Calculated properties

triclinic Sc2Nb5C5 (No. 2) was studied in r2SCAN, where its mean atomic volume equals 13.3 Å³ per atom. The (100) surface of Si2As4Se (Pnma) was studied in r2SCAN+rVV10, where its γ_surf equals 0.11 J m⁻². Within r2SCAN, LuZrCo2Si2 (P21/m) is found to have a mean atomic volume of 15.3 Å³ per atom. tetragonal Sc2Ta7O2 (No. 139) was studied in r2SCAN, where its ΔH_f equals -1.07 eV per atom. rhombohedral Sc4Zr3WN8 (No. 166) was studied in PBEsol, where its ΔH_f equals -1.83 eV per atom. tetragonal La2NSe(0 0 1) surface (No. 129) was studied in r2SCAN, where its γ_surf equals 0.43 J m⁻². orthorhombic NiPt2Si6 (No. 71) was studied in r2SCAN, where its mean atomic volume equals 15.0 Å³ per atom. orthorhombic Ta6PdSb (No. 63) was studied in PBEsol, where its mean atomic volume equals 18.9 Å³ per atom.